Computed values

We ran HISS on the point defect Be_Hf in monoclinic hafnium oxide (total magnetic moment 0 μB for q = 0 and 1 μB for q = -1, metastable configuration at q = 0) (remark: it has rearranged away from the named sites; the same atoms are lower as another defect; one charge is never the lowest (negative U)) and found that its mass-weighted displacement ΔQ between charge states 0 and -1 is 5.29 amu^½ Å and its largest atomic displacement between the 0 and -1 charge states is 0.49 angstrom.

We ran rev-vdW-DF2 on SiHCH3 on the Si-terminated (111) surface of CoSi2 (remark: this method missed its lab check) and found that its ΔEf (vs. CH4(g), SiH4(g), H2(g)) is -0.66 eV.

We ran r2SCAN meta-GGA on F migration by the interstitial mechanism in Au (Fm-3m) (path: the lowest for long-range travel) (remark: the same calculation in PBEsol missed its lab check) and found that its lowest principal value of the elastic dipole difference, saddle point minus orientation-averaged ground state (positive = expansive) is -1.6 eV, its ΔP2 (ΔP1 ≤ ΔP2 ≤ ΔP3), principal values of the saddle-point elastic dipole minus the orientation-averaged ground-state dipole, positive = expansive is 0.2 eV and its maximum eigenvalue of the elastic dipole difference P_saddle − ⟨Pgs⟩, with ⟨ ⟩ the average over orientations (positive = expansive) is 0.2 eV.

When one impact of a neutral 15 eV He atom on clean (100)-oriented tungsten surface (target at 0 K, bombarded at normal incidence, line of incidence 0.70 Å from W in the surface plane and 1.57 Å from W 1.5 Å beneath it, depth zero at the highest host atom, negative on the vacuum side) is calculated with r2SCAN molecular dynamics (remark: one trajectory, not a mean), the instantaneous projectile kinetic energy (t = 0.5 fs) is 14.98 eV, the instantaneous projectile kinetic energy (t = 2.9 fs) is 14.91 eV, the instantaneous projectile kinetic energy (t = 5.3 fs) is 14.75 eV, the instantaneous projectile kinetic energy (t = 7.8 fs) is 13.70 eV, the instantaneous projectile kinetic energy (t = 11.1 fs) is 4.86 eV and the instantaneous projectile kinetic energy (t = 14 fs) is 12.18 eV.

We ran optB88-vdW//rev-vdW-DF2 on atomic H adlayer on Mo(111) (1.2 nm² of surface per periodic cell) (remark: at best metastable in rev-vdW-DF2) and found that its integral formation energy per adsorbate at 23.3 nm⁻², referred to gaseous H2 is -0.30 eV.

When the gas-phase ion-pair formation e⁻ + CF3CF=CH2 → CH2CFCF2⁺ + F⁻ + e⁻ (parent molecule: 2,3,3,3-tetrafluoropropene) is calculated with B2GP-PLYP-D3(BJ)//ωB97X-D3(BJ) (remark: not checked against measurements), the thermochemical onset at 0 K is 9.59 eV.

When Co segregated at the Σ9 (114)[1-10] symmetric tilt grain boundary in fcc Cu (Γ = 1/1.08 atoms/nm²) is calculated with RPBE (remark: the same calculation in r2SCAN missed its lab check), the impurity segregation energy from substitutional solution in bulk copper, energetically most favourable site (negative if bound) is 0.06 eV.

When the aqueous species Ag(S2O3)(H2O)⁻ (linear, singlet, ligand bound by 1 S; ligand, in any protonation state: thiosulfate) is calculated with B3LYP-D4/C-PCM with no outer waters, the d(O–H) of the most positively charged hydrogen is 0.972 angstrom, the vibrational ZPE is 101.2 kJ mol⁻¹ and the coordination number of Ag is 2.

When the reaction SiCl2(g) + H* → SiHCl2* (insertion in a surface bond) at a surface Si atom on hydrogen-terminated 4H-SiC(11-20) surface (cell cross-section 1.07 nm² parallel to the surface) is calculated with transition-state theory on rev-vdW-DF2//r2SCAN+rVV10 (remark: not checked against measurements), the log10 of the rate in s⁻¹ per unoccupied site for gas-phase reactant at 1 Torr crossing the barrier at 1100 °C is -0.1, the log10 of the rate in s⁻¹ per unoccupied site for gas-phase reactant at 1 Torr crossing the barrier at 1350 °C is 0.2, the log10 of the rate in s⁻¹ per unoccupied site for gas-phase reactant at 1 Torr crossing the barrier at 1600 °C is 0.5, the log10 of the rate coefficient in s⁻¹ for crossing the barrier out of the adsorbed state at 1100 °C is 8.8, the log10 of the rate coefficient in s⁻¹ for crossing the barrier out of the adsorbed state at 1350 °C is 9.3 and the log10 of the rate coefficient in s⁻¹ for crossing the barrier out of the adsorbed state at 1600 °C is 9.7.

When the etch step (*Si)2(*SiCl)Si• + Br2(g) → (*Si)2(*SiCl)SiBr + Br(g) (the dangling bond taking Br from Br2) on Si(100)-(2×1) slab fully Cl-capped at the dimers, one Cl per dimer atom (simulation cell with a 1.18 nm² cross-section parallel to the surface) is calculated with RPBE//r2SCAN+rVV10 (remark: not checked against measurements; without the halogen atom's spin-orbit coupling), the reaction energy ΔE = E(separated products) − E(separated reactants) is -0.93 eV and the reaction energy from the separated reactants to the adsorbed products, before desorption is -1.04 eV.

When the gas-phase reaction AlHMe2 + H2O → AlHMe(OH) + CH4 is calculated with r2SCAN-D4//PBE0-D3(BJ) (remark: not checked against measurements), the reaction enthalpy at 298 K is -148.2 kJ mol⁻¹.

When the N dopant at the O site of amorphous In-Zn-O with cation ratio In:Zn = 1:3 is calculated with HSE06 (relaxed in HSE06) (remark: a learned potential made the glass; not checked against measurements, and a related check on crystals missed), the site-to-site standard deviation of the +1/-1 thermodynamic transition level is 0.32 eV, the site-to-site standard deviation of the +1/0 thermodynamic transition level is 0.42 eV, the site-to-site standard deviation of the 0/-1 thermodynamic transition level is 0.28 eV, the standard deviation over sites of the (+1/-1) transition level above the valence band maximum is 0.33 eV, the standard deviation over sites of the (+1/0) transition level above the valence band maximum is 0.43 eV and the standard deviation over sites of the (0/-1) transition level above the valence band maximum is 0.29 eV.

We ran r2SCAN+rVV10 on the reaction C=C + H2O → C(OH)-CH of one molecule with one C=C bond in hydrogenated a-C containing 36 atom % H (C96H54 supercell) (at one 1.35 Å bond picked for a low transition state, with the attacked C bonded to 3 C, and the double bond's other C to 3 C at angles of 109° and 115° to the bond) (remark: not checked against measurements; the glass is a bond-switching model) and found that its E(pre-reaction complex) − E(empty glass) − E(free molecule) is -0.23 eV.

We ran HSE06 ΔSCF on r2SCAN+rVV10 geometries on a C atom (in CH3O; bonded to 3 H and O) of reacted SiPh(OMe)3 (split into C8H11O2Si (on O) and CH3O (on Si)) on dried amorphous SiO2 surface with strained, exposed Si and a free OH density of 1.4 nm⁻² (0.69 nm⁻² coverage) (remark: its lab check passed, but had no case like this; one small patch, and a learned potential made the glass; the surface is metastable, as it has a lower form; other products may be lower) and found that its carbon 1s ionisation energy referred to the adsorbate-free surface's vacuum level after calibration against a single measured line is 291.58 eV.

We ran B2GP-PLYP-D3(BJ)//ωB97X-D3(BJ) on the gas-phase dissociative ionization e⁻ + TaMe2 → TaMe⁺ + CH3 + 2 e⁻ (remark: not checked against measurements; spin-contaminated) and found that its thermochemical onset at 0 K is 9.90 eV.

We ran HSE06 on r2SCAN geometries on a Zn atom (bonded to 5 O; to 4 O without the defect; 3.11 Å from the defect) at an O vacancy (charge +2; the missing O was bonded to 1 In, 2 Ga and 1 Zn; nearest metals Ga at 2.1 Å, Ga at 2.2 Å, In at 2.7 Å, Ga at 3.0 Å and Zn at 3.1 Å) in amorphous In-Ga-Zn-O (In:Ga:Zn = 2:1:1) (remark: such values missed their lab check; a learned potential made the glass; includes a lasting rearrangement of the glass) and found that its ⁶⁷Zn quadrupole coupling C_Q (eQV_zz/h) is -38.6 MHz.

When an O atom (bonded to C and Zr; one of 4 alike) of gaseous tetramethoxozirconium (Zr(OMe)4) (free gas-phase molecule) is calculated with PBEsol ΔSCF on r2SCAN+rVV10 geometries (remark: its lab check passed, but lacked some of these elements), the O 1s binding energy (referenced to the vacuum level, calibrated to one measured line) is 536.89 eV and the EB(O 1s) − EB(O 1s of O bonded to 2 H in gas-phase H2O) is -3.01 eV.

When MoO2I2 + NH3 → MoO(NH2)(OH)I2 (addition, gas phase) is calculated with PBE0-D3(BJ)//ωB97X-D3(BJ) (remark: not checked against measurements), the enthalpy of reaction at 298 K is 16.1 kJ mol⁻¹.

When the point defect Ag_In in ordered In0.125Al0.875N (Cm, monoclinic) (alloy with ordered site occupancies) is calculated with DD-RSH-CAM, the PL band width W(300 K) for electron capture by the -1 state is 0.52 eV.

We ran PBEsol ΔSCF on r2SCAN+rVV10 geometries on a surface Zr atom (bonded to 6 O, and to Cl of the adsorbate; 1.6 Å below the adsorbate-free surface's top heavy atom; one of 2 alike) beside reacted SiHCl3 (split into Cl2HSi (on O and Zr) and Cl (on Zr)) on hydroxylated monoclinic ZrO2(-111) surface (4.5 bridging OH/nm²) (0.75 nm⁻² coverage) (remark: its lab check passed, but had no case like this; its calibration, in a metal, may not carry over; other products may be lower; less sure for a transition metal in a compound) and found that its zirconium 3d5/2 ionisation energy referred to the adsorbate-free surface's vacuum level after calibration against a single measured line is 185.93 eV.

We ran r2SCAN + T-matrix and Boltzmann transport on the point defect Ge_In in bixbyite indium oxide (In site with S6 symmetry, charge state +1, free-carrier scattering neglected) (remark: this method missed its lab check on dopants that give free carriers; the defect's scattering is probably a little low) and found that its lattice thermal conductivity at 300 K for a defect concentration of 1 × 10¹⁷ cm⁻³ is 13.4 W/(m K), its lattice thermal conductivity at 300 K for a defect concentration of 1 × 10¹⁸ cm⁻³ is 13.4 W/(m K), its lattice thermal conductivity (LTC) with 1 × 10^19 defects/cm^3 at T = 300 K is 13.4 W/(m K), its lattice thermal conductivity at 300 K for a defect concentration of 1 × 10²⁰ cm⁻³ is 12.8 W/(m K) and its κL at 300 K with 1 × 10²¹ defects/cm³ is 10.0 W/(m K).

When the initial uptake of tricarbonyl(trimethylenemethane)ruthenium after the inhibitor butanal (100 Pa; a full layer wherever it stays) on clean TiN(100) vs. amorphous Si3N4 (4.3 NH2/nm², 4.3 NH/nm²) (10 Pa precursor partial pressure) is calculated with transition-state theory on rev-vdW-DF2//r2SCAN+rVV10 (no better than guessing on published processes) (remark: this method missed its lab check on sticking probabilities; first steps on ideal surfaces, not a film's selectivity; one patch of a glass that a learned potential made; the limits are for a further step that takes 1 s or no time; the slab has a lower form; this approach missed its lab check on selectivity; uptake on TiN(100) is rough), the lower-bound estimate of the decadic logarithm of the uptake-rate ratio of TiN(100) to Si3N4 at 150 °C is -23.7, the lower-bound estimate of the decadic logarithm of the uptake-rate ratio of TiN(100) to Si3N4 at 250 °C is -19.7, the lower-bound estimate of the decadic logarithm of the uptake-rate ratio of TiN(100) to Si3N4 at 350 °C is -18.2, the log10 of the TiN(100)/Si3N4 uptake rate ratio, upper limit, at 150 °C is -18.5, the log10 of the TiN(100)/Si3N4 uptake rate ratio, upper limit, at 250 °C is -14.2 and the log10 of the TiN(100)/Si3N4 uptake rate ratio, upper limit, at 350 °C is -12.1.

We ran B3LYP-D4/C-PCM on neutral Sc–O bond hydrolysis in Sc(OH)2(H2O)–OSc(OH)2(H2O) (Sc2O3 cluster model) in water (extra explicit H2O: 3, medium: pure water, reaction: hydrolysis) (remark: this method missed its lab check; the metal has fewer neighbors than in many solids, so may react far more easily than its film; the metal may hold too few waters; ωB97M-V's barriers on metals are below measured ones; forms with a further bridge, which can be much lower, were left out) and found that its G(top) − G(bottom) at 25 °C for the two points that set the ωB97M-V barrier is 37.9 kJ mol⁻¹.

We ran RPBE on Ir (Fm-3m) (in shear on (110) along [1-10], other stresses relaxed) (remark: not checked against measurements; in r2SCAN an instability sets in before the peak) and found that its shear strain (engineering) at peak stress is 24.5 %.